## gas-phase dissociation PGMEA → CH3OCH2CH(CH3)OCO + CH3, parent molecule: 1-methoxy-2-propyl acetate
r²SCAN-D4//ωB97X-D3(BJ) results
remark: not checked against measurements
bond dissociation energy at 0 K: 3.69 eV

## isolated neutral Se–Kr atom pair, lowest electronic state found, head-on collision, by centre-of-mass energy
scalar-relativistic PBE0 results
remark: not checked against measurements
distance of closest approach (at 1000 eV): 0.616 Å
distance of closest approach (at 3000 eV): 0.4309 Å

## clean NiSi(010) (Pnma setting, b the shortest axis), surface Ni atom (bonded to 4 Si, and to 2 C of the adsorbate; 0.2 Å above the adsorbate-free surface's top heavy atom) beside intact adsorbed pyridine, coverage 0.89 per nm²
RPBE ΔSCF on r²SCAN+rVV10 geometries results
remark: its lab check passed, but had no case like this; the thin slab distorts; the surface is metastable, as it has a lower form; its calibration, in a metal, may not carry over
core-level Ni 2p3/2 binding energy (from the Fermi level, calibrated to one measured line): 853.17 eV

## amorphous HfO$_2$ with 6.7 OH/nm², reaction O-H* + HfI4 → O-HfI3* + HI at a full inhibitor layer of aniline (bound by aniline + OH* → C6H6N* + H2O; 4.2 per nm²), 1.19 nm² cell, gas at 10 Pa
transition-state theory on optB88-vdW//r²SCAN+rVV10 results
remark: not checked against measurements; a higher saddle may lie on the way; one patch of a glass that a learned potential made; with estimated vibrations
log10 of the rate constant of the reaction from the adsorbed state in s⁻¹ (250 °C): -13.9

## gas-phase dissociation InH2Et → InHEt + H
PBE0-D3(BJ)//ωB97X-D3(BJ) results
remark: not checked against measurements
bond dissociation energy at 0 K: 2.87 eV

## SiMe4 adsorbed on β-Si3N4(0001) with 6.0 OH and 6.0 NH per nm², coverage 0.67 per nm², intact
ωB97M-V//r²SCAN+rVV10 results
remark: not checked against measurements; the surface is metastable, as it has a lower form
adsorption energy (negative if bound): -0.42 eV

## oxidation by aqueous peracetic acid (PAA) of the Ge–Ge bond in germanium modeled as a Ge(GeH$_3$)$_3$–GeH$_3$ cluster, 3 further explicit waters, etchant at 1 mol/L, one-step oxidation
LC-ωPBE-D3(BJ)/SMD//B3LYP-D4 results
remark: this method missed its lab check; B3LYP-D4 and ωB97M-V disagree, so the saddle may be misplaced; ωB97M-V's barriers for Ge and SiGe are far above those from measured etch rates
Gibbs energy barrier at 25 °C (largest rise from the reactants or any minimum reached first): 176.0 kJ/mol
log10 of the Eyring rate per bond in s⁻¹ (25 °C, 1 mol/L of etchant): -18.0

## Si(100)-(2×1):Cl with one Cl per dimer atom, Si2H6 adsorbed, 1.18 nm² cell
r²SCAN+rVV10 results
remark: not checked against measurements; a lower, reacted state exists
molecular adsorption energy (negative if bound): -0.23 eV

## Co_n cluster (n = 6) adsorbed on a 1T-phase HfS$_2$ monolayer, unreacted with the surface
HSE06+D3(BJ)//r²SCAN+rVV10 results
remark: the same calculation in r2SCAN+rVV10 missed its lab check; a larger cell may hold a lower, longer shape; rests on an intact structure that is metastable against reacting with the surface; the program warned about an electronic state; the flat form isn't level
energy of the heaped or upright form less the flat-lying form: -0.73 eV

## amorphous In-Ga oxide (In:Ga = 1:5), Ga atom (bonded to 5 O; to 4 O without the defect; 2.39 Å from the defect) at interstitial H (charge -1; as a hydroxyl; nearest metals Ga at 2.4 Å, Ga at 2.7 Å, In at 2.7 Å, Ga at 2.9 Å and Ga at 3.6 Å)
r2SCAN results
remark: such values missed their lab check; a learned potential made the glass; metals trap two of the electrons, and in HSE06 such forms are almost never as stable as charge +1; includes a lasting rearrangement of the glass
quadrupole coupling C_Q of ⁷¹Ga: -8.1 MHz
field-gradient asymmetry η: 0.13

## adsorbate-free (111) surface of CoSi$_2$ with Si/Co/Si as its top three atomic layers, N atom (in C6H18N3Si; bonded to 2 C and Si) of reacted SiH(NMe2)3 (split into C6H18N3Si (on Co and Si) and H (on Co)), coverage 0.91 per nm²
r²SCAN+rVV10 results
remark: other products may be lower
bond length N-C: 1.45 Å
bond length N-Si: 1.73 Å
height above the adsorbate-free surface's top heavy atom: 3.1 Å

## bare (111) surface of Cu$_2$O, ordered monolayer of the thiol C6H6S (R-SH → RS* + H*, R = phenyl, H* on a surface anion), 3.23 molecules per nm², 1 per cell
optB88-vdW on rev-vdW-DF2 geometries results
remark: not checked against measurements; a non-stoichiometric surface may be more stable; includes a rearrangement of the surface
reaction energy per molecule (from the uncoated surface and the gas, negative if favourable): -2.28 eV